AgAu₅Sc₆, (010) film, roughly 7 Å in thickness, a {110} face of the cubic parent, outermost gold substituted with lithium by r2SCAN → vacuum work function 3.53 eV
Al₂In₄Sr₃(010) surface in C2/m, 7.3 Å thick layer by vdW-DF → vacuum work function 3.03 eV
NiPt₂CoFe₆(110) surface in P4mm, 5.8 Å thick layer by HSEsol → vacuum work function 4.75 eV
CuPd₂Ta(110) surface in P4/mmm, 6.0 Å thick layer by r2SCAN → vacuum work function 4.60 eV
Ti3Nb2C2N3 in I4/mmm, (110) surface, 8.6 Å film by HSE06 → vacuum work function 2.99 eV
Ir₄Sc₅Mg(110) surface in P4/mmm, 8.9 Å thick layer by r²SCAN+SOC → vacuum work function 3.94 eV
Al₅Rh₆Mn(010) surface in Cmmm, 12.6 Å thick layer by HSE12s → vacuum work function 4.76 eV
AlIn₂La₆(10-10) surface in P-62m, 14.6 Å thick layer by HSE12s → vacuum work function 2.68 eV